crystal  symmetry  case  theory  remark  result
In$_{0.5}$Ga$_{0.5}$As grown pseudomorphically on InP(001)  -  mean line of the regular P atoms inside the InP in a stack  PBEsol on HSE06 geometries  one small model of the interface; the alloy is an ordered stand-in  standard deviation of the site-resolved initial-state P 2p XPS shifts 0.00 eV
one Ne atom on free-standing graphene with a divacancy  -  -  rev-vdW-DF2 on r2SCAN+rVV10 geometries  r2SCAN+rVV10 missed its lab check on the few such cases measured; partly strain, at r2SCAN+rVV10's lattice constant  relative energy of the membrane-crossing TS (free gas + sheet = 0) 5.84 eV; translocation barrier measured from the physisorption minimum 5.88 eV
amorphous hydrogenated carbon (a-C:H) containing 36 at.% hydrogen (C$_{96}$H$_{54}$ model)  -  reaction C=C + HF → C(F)-CH of one molecule with one C=C bond, at one 1.32 Å bond picked as typical, with the attacked C bonded to 3 C, and the double bond's other C to 3 C at angles of 116° and 126° to the bond  r2SCAN on r2SCAN+rVV10 geometries  barely checked against measurements; the glass is a bond-switching model; probably about 0.2 eV too low, to judge by coupled cluster on molecules  transition state energy E$_{TS}$ (referenced to the free gas and pristine glass) 1.93 eV; E$_{TS}$ − E(lowest state of the molecule beside the bond) 2.33 eV
free-standing HfO$_2$ slab (parent phase: tetragonal P42/nmc, orientation: (110), cation layers: 6)  -  -3% biaxially strained bare slab, indexed to a 3.6 × 3.6 × 5.2 Å cell  r2SCAN on r2SCAN+rVV10 geometries  not checked against measurements  energy of the equally strained parent crystal relative to the unstrained bulk monoclinic (P21/c) phase 262.6 meV per cation
the reaction Al(CH3)Cl2* → AlCl2* + CH3* on Al-terminated RuAl(100)  -  -  harmonic transition-state theory on r2SCAN+rVV10//rev-vdW-DF2  the same calculation in rev-vdW-DF2 missed its lab check on barriers  lg(k$_{fwd}$/s⁻¹) at 200 °C -0.8; lg(k$_{fwd}$/s⁻¹) at 300 °C 1.6; lg(k$_{fwd}$/s⁻¹) at 400 °C 3.3; log10(k$_{rev}$/s⁻¹) at 300 °C, per site at unit coverages 8.2; common logarithm of the reaction probability per molecule striking the surface from the gas at 300 °C 0.0
FeCl(CO)⁻ + Cl dissociation channel of electron attachment to an isolated FeCl$_2$(CO) molecule  -  -  CCSD(T)//ωB97X-D3(BJ)  not checked against measurements  thermochemical threshold at 0 K 1.98 eV
gas-phase dissociative ionization e⁻ + Cu(allyl)2 → Cu(allyl)⁺ + allyl + 2 e⁻  -  -  r2SCAN-D4//ωB97X-D3(BJ)  not checked against measurements  thermochemical threshold at 0 K 9.10 eV
Ru  P6$_3$/mmc, #194  freestanding 0.64-nm-thick (0001)-oriented thin film, thickness: 3 atomic layers, top-side adsorbate: ordered F at 7.9 atoms/nm², temperature: 300 K, transport direction: [11$\bar{2}$0]  r²SCAN  not checked against measurements  width-normalized ballistic conductance at ΔE$_F$ = -0.2 eV 11.4 G₀/nm; width-normalized ballistic conductance at ΔE$_F$ = -0.1 eV 11.6 G₀/nm; width-normalized ballistic conductance at ΔE$_F$ = +0.1 eV 11.8 G₀/nm; width-normalized ballistic conductance at ΔE$_F$ = +0.2 eV 11.9 G₀/nm